First-principles data

DD-PBE0 on HSE06 geometries gives Zn on Y's site in cubic Y2O3 in Ia-3 (charge +2, spin 3/2, on the Y site with 6 O at a mean 2.28 Å, about C3 symmetry, nucleus: Y with 6 O at 2.22 to 2.33 Å, 2.3 Å from the atom with the most spin, mean of 3 alike) (remark: a lower, rearranged state exists; the ground state is unsure; the isotropic part lacks core polarization) an isotropic ⁸⁹Y hyperfine coupling a of 2.14 MHz and an axial ⁸⁹Y hyperfine coupling b (A∥ = a + 2b) of -0.21 MHz.